Crystal	Symmetry	Case	Method	Remark	Result
CH2CO adsorbed on CO-precovered Ir(111) with 7.8 CO per nm²	-	slab area 1.03 × 10⁻¹⁴ cm² per cell	rev-vdW-DF2	the layer rearranges into a higher form than its reference, and a lower one may exist	d(C_ads–Ir_surf), shortest 2.07 Å; intramolecular C–H bond length of the adsorbed species 1.10 Å; d_C–C of the adsorbed species 1.49 Å; intramolecular C–O bond length of the adsorbed species 1.21 Å
CuAu-ordered GaAlAs2	-	Ga-site C (C_Ga), ordered phase of the alloy, optimal growth conditions for incorporation, chemical potentials of 0 eV (C) and -0.9 eV (Ga) relative to their elemental references	r2SCAN with HSE06 band edges	not checked against measurements	ΔEf(q = +1) with the Fermi energy at the VBM 3.20 eV; ΔEf(q = 0) with the Fermi energy at the VBM 4.33 eV; ΔEf(q = -1) with the Fermi energy at the VBM 5.86 eV; ΔEf(q = -2) with the Fermi energy at the VBM 8.03 eV; ΔEf(q = -3) with the Fermi energy at the VBM 10.33 eV; formation energy for EF in the middle of the band gap 4.12 eV
polar Pca2₁ Hf0.5Zr0.5O2 containing Ca on 3.12% of cation sites together with compensating O-site vacancies on 1.56% of O sites	-	film orientation (001), biaxial strain -1%, alloy model: one Zr16Hf15CaO63 SQS, domain state: single, tensor axes: 1 = long axis, 3 = P direction from the fluorite reference	r2SCAN+rVV10	-	clamped-ion piezoelectric coefficient e33 0.62 C m⁻²; internal-strain term of e33 -1.72 C m⁻²; clamped-ion elastic constant C33 439 GPa
bare Ru(0001) slab	-	bis(ethylcyclopentadienyl)ruthenium adsorbed on a full inhibitor layer of pentanenitrile (bound by BuCN → C5H8N* + ½ H2; 2.5 per nm²), less one molecule per cell,, surface cell area 1.57 nm², p = 10 Pa	transition-state theory on r2SCAN+rVV10	not checked against measurements; with estimated vibrations	common logarithm of the fraction of sites occupied by the intact molecule at equilibrium at 250 °C, disregarding reactions -3.1
the reaction CF3C(O)CC(CF3)O* → CC(CF3)O* + CF3CO* on Rh(111)	-	-	harmonic transition-state theory on rev-vdW-DF2	this method missed its lab check on barriers	lg(k_fwd/s⁻¹) at 200 °C 6.4; lg(k_fwd/s⁻¹) at 300 °C 7.5; lg(k_fwd/s⁻¹) at 400 °C 8.3; log10 of the reverse rate constant in s⁻¹ at 300 °C, per site at unit coverages 4.4
Si0.5Ge0.5(100), with OH on each dimer's Si and H on its Ge, on alternate sides of the row	-	etch step (*Ge)(*GeH)(*Si)Si(OH) + H2O(g) → (*GeH)(*Si)Si(OH)2 + *GeH (H2O breaking the Si-Ge back bond), at the Si that starts bonded to O at 1.66, Si at 2.36, Ge at 2.39 and Ge at 2.47 Å, whose 2.39 Å bond breaks, 1.22 nm² cell	r2SCAN+rVV10	one random arrangement of the alloy	product Si-O bond length (new bond) 1.65 Å; product Ge-H bond length (new bond) 1.53 Å
polar Pca2₁ HfO2 containing Ca on 3.12% of cation sites together with compensating O-site vacancies on 1.56% of O sites	-	(111) epitaxial film, biaxial strain of +3%, alloy modelled by one Hf31CaO63 SQS, spatially uniform switching via a tetragonal structure	r2SCAN+rVV10	the tetragonal structure is no minimum here, so the path may pass by others	V‡ per cation site 34.06 Å³; computed band gap (at the transition state) 4.48 eV
polar orthorhombic (Pca21) Hf0.5Zr0.5O2 with Ge on 6.25% of the cation sites	-	stress-free, one quasi-random Hf15Zr15Ge2O64 cell, uniform polarization reversal through the tetragonal structure	r2SCAN+rVV10	not checked against measurements	energy barrier for polarization reversal 29.9 meV per formula unit; energy of the polarization-reversed state with respect to the starting state, for a fixed dopant arrangement 9.8 meV per formula unit; half of the polarisation reversal 2P_s along the c-axis 44.9 μC/cm2
tellurium–iridium neutral-atom pair in isolation	-	lowest-energy electronic state found	scalar-relativistic r2SCAN	-	energy of the next electron configuration found above the lowest at 1.4 Å separation 0.52 eV; energy of the next electron configuration found above the lowest at 1.8 Å separation 0.40 eV; energy of the next electron configuration found above the lowest at 2 Å separation 0.20 eV; energy of the next electron configuration found above the lowest at 2.2 Å separation 0.42 eV
Ca2Hg	No. 62	r²SCAN meta-GGA geometry, axes labelled c, a, b from longest to shortest	HSE06	-	areal ballistic conductance for transport normal to the (111) plane 0.398 ×10¹⁵ S/m²
Al(N(CH3)2)2(Me-amd) adsorbed on Al-terminated RuAl(100)	-	Me-amd: N,N'-dimethylacetamidinate	rev-vdW-DF2	-	vibrational zero-point energy change accompanying adsorption 0.13 eV; net Bader charge of the adsorbate -0.65 e; work function change upon adsorption at one adsorbate per 1.61 nm² -0.93 eV; highest harmonic wavenumber of the adsorbate 3054 cm⁻¹
amorphous SiO2 with 4.1×10¹⁴ OH/cm²	-	reaction O-H* + MoCl5 → O-MoCl4* + HCl at a full inhibitor layer of butanoic acid (bound by nPrCOOH + OH* → C4H7O2* + H2O; 3.4 per nm²), less one molecule per cell,, 1.45 nm² of surface per supercell	r2SCAN+rVV10	not checked against measurements; an unconfirmed saddle; one patch of a glass that a learned potential made; the slab has a lower form	transition-state energy relative to the separated reactants -0.24 eV; barrier height measured from the adsorbed state 0.95 eV; ETS(inhibited) − ETS(uninhibited), each at its best site 0.18 eV
a-InGaZnO4 at a low density of 4.75 g/cm³	-	H atom (of a hydroxyl; nearest O at 1.042 and 1.48 Å; its O has Zn at 2.05 Å (which has 4 O), In at 2.10 Å (5 O), Zn at 2.10 Å (4 O)) at interstitial H (charge +1; as a hydroxyl; nearest metals Zn at 2.5 Å, In at 2.6 Å, Ga at 2.6 Å, Zn at 2.6 Å and Zn at 2.8 Å)	HSE06 on r2SCAN geometries	such values missed their lab check, which had only other elements; a learned potential made the glass; includes a lasting rearrangement of the glass	²H quadrupole coupling constant C_Q 0.114 MHz; ηQ 0.18
gas-phase reaction GaCl(OiPr)2 → Ga(OiPr)2 + Cl	-	-	ωB97M(2)//PBE0-D3(BJ)	not checked against measurements	bond-breaking enthalpy at 298 K 426.2 kJ/mol
gaseous GaH3(C2H4)	-	name: (ethylene)trihydridogallium	PBE0-D3(BJ)//ωB97X-D3(BJ)	not checked against measurements	vertical IP 10.24 eV; adiabatic ionization energy (AIE) including structural rearrangement of the cation 7.75 eV; adiabatic electron affinity 0.64 eV; E(neutral) − E(anion) at the anion's equilibrium geometry 1.96 eV
free-standing 2H-MoS2 monolayer with W at the Mo site	-	-	HSE06	not checked against measurements	charge-neutral formation energy with respect to bcc tungsten and bcc molybdenum 0.16 eV
Si–Si bond cleavage in the silicon cluster model Si(OH)3-SiH3 by HF2⁻ in the presence of NH4⁺ in aqueous solution	-	associative reaction path, 1 M etchant as a preformed complex, 3 added explicit waters	PBE0-D3(BJ)/SMD//B3LYP-D4	this method missed its lab check	INT3 free energy at 25 °C referenced to infinitely separated reactants (after bond scission, with a new group on the reaction center) 54.3 kJ/mol; free energy of TS4 (2 hydrogen transfers) relative to the isolated reactants at 25 °C 67.0 kJ/mol; ΔGPC relative to isolated reactants (T = 25 °C) -91.4 kJ/mol
clean InAs(110)	-	reaction Bi (adatom) + As (top layer) → Bi (top layer) + As (adatom) (an adatom's exchange into the top layer), 1.57 nm² cell	transition-state theory on HSE06-D3(BJ)//r2SCAN+rVV10	not checked against measurements; a lower path may exist	log10(k/s⁻¹) at 400 °C 3.6; log10(k/s⁻¹) at 550 °C 5.2; log10(k/s⁻¹) at 700 °C 6.3
Mo(100) substrate with a pseudomorphic Ir coating	-	1 ML	r2SCAN+rVV10	the slab's magnetism may be an artefact	electronic work function (EWF) 5.17 eV; minimum interatomic distance between the first monolayer and substrate Mo 2.54 Å; Bader charge per atom in the first layer -0.81 e; unsigned Hirshfeld spin moment per atom in the outermost layer 0.03 Bohr magnetons; surface-layer d-band centre with respect to the Fermi level -2.34 eV
gas-phase dissociation c-C6H12 → C6H11 (SMILES [CH]1CCCCC1) + H	-	parent molecule: cyclohexane	CCSD(T)//ωB97X-D3(BJ)	not checked against measurements	BDE(0 K) 4.20 eV
bare 4H-SiC(11-20)	-	recoil ejection of C from the surface, outermost C atom with 3 C-Si bonds to the surface, 10.97 eV recoil along the outward surface normal, 1.07 nm² cell, 0 K, single trajectory	r2SCAN molecular dynamics	-	C rise (t = 55.41 fs) 3.53 Å
F-doped ZnO (P63mc, 2.08% of O sites substituted, 8.8×10²⁰ cm⁻³)	-	periodic dopants in charge state q = 0, undoped lattice parameters from r2SCAN, w/o SOC	LAK on r2SCAN geometries	the same calculation in HSE06 missed its lab check	computed electron-induced band gap change in the pristine host (jellium model, equal carrier density) -0.006 eV; absorption-edge blueshift for the pristine host with as many added electrons and a uniform compensating background 1.136 eV; electron effective mass from the plasma frequency (undoped host in jellium, same n) 0.438 m_e; Drude plasma frequency of the pristine host with the same electron concentration and a uniform compensating background 1.67 eV
tin–barium neutral-atom pair in isolation	-	lowest-energy electronic state found	scalar-relativistic r2SCAN	-	energy of the next electron configuration found above the lowest at 2.4 Å separation 0.13 eV; energy of the next electron configuration found above the lowest at 2.6 Å separation 0.38 eV; energy of the next electron configuration found above the lowest at 2.8 Å separation 0.07 eV
gas-phase DEA reaction COS + e⁻ → CS + O⁻	-	-	B2GP-PLYP-D3(BJ)//ωB97X-D3(BJ)	not checked against measurements	minimum energy thermochemically required for the reaction at 0 K 5.61 eV
amorphous TiO2 with 4.1×10¹⁴ OH/cm²	-	MoO2Cl2 adsorbed on a full inhibitor layer of ethanol (bound by EtOH + OH* → C2H5O* + H2O; 4.1 per nm²), less one molecule per cell,, 1.46 nm² of surface per supercell	transition-state theory on r2SCAN+rVV10	not checked against measurements; one patch of a glass that a learned potential made; with estimated vibrations	Arrhenius E_des for intact molecular desorption at 400 °C 1.48 eV; log10 of the pre-exponential factor for molecular desorption in s⁻¹ at 400 °C 17.9; log10[k_des,mol (s⁻¹)] at 250 °C 3.6; log10[k_des,mol (s⁻¹)] at 400 °C 6.8; log10[k_des,mol (s⁻¹)] at 550 °C 8.8
bare (111) surface of Cu2O	-	ordered monolayer of the carboxylic acid C3H6O2 (R-COOH → RCOO* + H*, R = ethyl, H* on a surface anion), molecular coverage 3.23 nm⁻², 1 per periodic cell	BEEF-vdW on rev-vdW-DF2 geometries	not checked against measurements; a non-stoichiometric surface may be more stable; protons moved, so the layer isn't quite the equation's product; includes a rearrangement of the surface	average reaction energy per adsorbate (uncoated surface and gas as reference, negative = favourable) -1.41 eV
Al(C2H5)3/Al3Sc(111) with mixed Al/Sc termination	-	-	detailed balance with unit sticking on rev-vdW-DF2	this method missed its lab check on binding energies	log10 of the rate constant for desorption in s⁻¹ at 200 °C 3.5; log10 of the rate constant for desorption in s⁻¹ at 300 °C 6.0; log10 of the rate constant for desorption in s⁻¹ at 400 °C 7.8
H/Cu(111) at a coverage of 4.6 atoms/nm²	-	recoil ejection of H from the surface, outermost H atom with 3 H-Cu bonds to the surface, recoil along the outward surface normal, 0.66 nm² cell, 0 K	r2SCAN	-	mean length of its H-Cu bonds to the surface (before the kick) 1.73 Å; Bader effective charge of the struck hydrogen atom before momentum transfer -0.27 e; mean Bader charge on the bonded Cu neighbors before the kick 0.14 e
gas-phase reaction La(OEt)3 + NH3 → La(NH2)(OEt)2 + EtOH	-	-	transition-state theory on CCSD(T)//PBE0-D3(BJ)	not checked against measurements; the saddle lies below the separated products; the reactants first form a complex; the barrier from the reactants' complex may be much higher	log10(k′/s⁻¹), with k′ the pseudo-first-order rate constant at 100 Pa co-reactant and 200 °C -1.2; log10(k′/s⁻¹), with k′ the pseudo-first-order rate constant at 100 Pa co-reactant and 300 °C 0.5; log10(k′/s⁻¹), with k′ the pseudo-first-order rate constant at 100 Pa co-reactant and 400 °C 1.7
beta-Ga2O3	C2/m	La on Ga's site, octahedral Ga site, neutral	r2SCAN	-	on-site IFC of La (softest axis) 13.8 eV/Å²; La self-force constant in the principal direction of intermediate stiffness 18.4 eV/Å²; maximum principal value of the onsite force-constant tensor Φii of the lanthanum atom 23.2 eV/Å²
single Co atom on suspended pristine single-layer h-BN, 4% biaxial tension applied	-	-	rev-vdW-DF2 on r2SCAN+rVV10 geometries	the same calculation in r2SCAN+rVV10 missed its lab check	Eb at the lowest-energy site, relative to the free atom (positive = bound) 0.71 eV; transition-state energy for penetration relative to the free atom 2.68 eV
180° ferroelectric domain wall lying in the (31-40) plane of wurtzite InN	-	kinked IDB*, kink spacing 3½ cells, migrating by kink motion, -2% biaxial strain perpendicular to the polar axis	r2SCAN+rVV10	one structure has almost no gap	mean bond length dav of In away from the domain wall 2.140 Å; lav(In), domain wall 2.134 Å; In mean bond length (moving domain wall, transition state) 2.131 Å